DFT results

La2Co2Ag [Cmmm] | r²SCAN | D_calc: 7.36 g/cm^3 | E_hull (compound itself excluded from the hull): 49 meV per atom | cohesion energy: 4.12 eV/atom | N(E_F): 0.54 per eV per atom